According to r2SCAN meta-GGA, Mn2CoNi [P4/mmm, #123] has a formation enthalpy of -0.25 eV per atom. According to r2SCAN meta-GGA, Sr15Ni3N2 [P-3m1] has a formation enthalpy of -0.18 eV per atom. At the r²SCAN+U level, V5O12 [Imm2, #44] shows a formation enthalpy of -2.17 eV per atom. According to r²SCANh, YCuTe2 [P3m1] has a formation enthalpy of -1.13 eV per atom. At the r2SCAN meta-GGA level, HfOS [R-3m] shows a formation enthalpy of -2.75 eV per atom. Experimentally, MnI2 (P-3m1) has a formation enthalpy of -248 kJ/mol (298 K). At the r²SCAN+U level, MnI2 [Fd-3m] shows a formation enthalpy of -0.86 eV per atom. According to r²SCAN+rVV10, Ba2InS3Cl [Amm2, #38] has a formation enthalpy of -1.99 eV per atom. According to r2SCAN meta-GGA, Pd2Pt4Cu3Zn3 [P4/mmm, #123] (spin polarisation off) has a formation enthalpy of -0.41 eV per atom. According to r²SCANh, NaLiO [I4/mmm] has a formation enthalpy of -1.53 eV per atom. According to DFT (PBE), TaBeB [Pnma, #62] has a formation enthalpy of -0.51 eV per atom. At the r²SCANh level, Cu2(PO4)F [Fddd, #70] shows a formation enthalpy of -1.74 eV per atom. At the r2SCAN meta-GGA level, La2Ru2Rh3B4 [Fmmm, #69] shows a formation enthalpy of -0.70 eV per atom. According to r²SCAN+rVV10, B2SeS2 [Cm, #8] has a formation enthalpy of -0.36 eV per atom. According to r2SCAN meta-GGA, LiInHfO4 [Imma, #74] has a formation enthalpy of -2.66 eV per atom. At the r²SCAN+D4 level, BPH3F5 [P1, #1] shows a formation enthalpy of -1.93 eV per atom. According to r²SCAN+rVV10, BaLa2Te4 [I-42d] (no spin) has a formation enthalpy of -1.96 eV per atom. At the HSE06 hybrid DFT level, KMn4AsSe3 [Amm2] shows a formation enthalpy of -0.96 eV per atom. At the r2SCAN meta-GGA level, CsVO3 [Pbcm] shows a formation enthalpy of -2.56 eV per atom. According to r²SCAN+U, MnVO3-I has a formation enthalpy of -2.33 eV per atom. At the r2SCAN meta-GGA level, Ta2MnFe [P4/mmm, #123] shows a formation enthalpy of -0.08 eV per atom. At the DFT (PBE) level, Sr3EuS4 [Pm-3m, #221] shows a formation enthalpy of -2.16 eV per atom. At the LAK level, Mg2BeP2 [P3m1] shows a formation enthalpy of -0.56 eV per atom. According to HSE06 hybrid DFT, Rb2Pt3O4 [Fmmm, #69] has a formation enthalpy of -0.75 eV per atom. At the r2SCAN meta-GGA level, Cs2PdAuO4 [Amm2, #38] shows a formation enthalpy of -0.92 eV per atom. According to DFT (PBE), Ni2PdCl6 [P2/c, #13] has a formation enthalpy of -0.56 eV per atom. According to r2SCAN meta-GGA, SrSm2BeO5 [I4/mcm, #140] has a formation enthalpy of -3.41 eV per atom. According to r2SCAN meta-GGA, K2CS3 [C2/c, #15] has a formation enthalpy of -0.68 eV per atom. At the r²SCAN+rVV10 level, AcCuCl4 [P-6, #174] shows a formation enthalpy of -2.14 eV per atom. At the r²SCAN+U+rVV10 level, Ti2SeBr4 [Imm2] shows a formation enthalpy of -1.25 eV per atom. At the HSE06 hybrid DFT level, Li7N2F [Cm] shows a formation enthalpy of -0.81 eV per atom. According to DFT (PBE), W4Co4B3 [Pm] has a formation enthalpy of -0.23 eV per atom. At the HSEsol level, Li2Mg3Te4 [P-43m] shows a formation enthalpy of -1.05 eV per atom.